Task: estimate the r2SCAN meta-GGA result for SnAg₃ in P6₃/mmc, #194.
Answer: density 9.74 g/cm³, energy above competing phases 24 meV/atom, cohesive energy 2.94 eV/atom and states at Fermi level 0.27 per eV per atom
In experiments on SnAg3 (Cu3Ti type (oP8), Pmmn), the density is 9.93 g/cm³.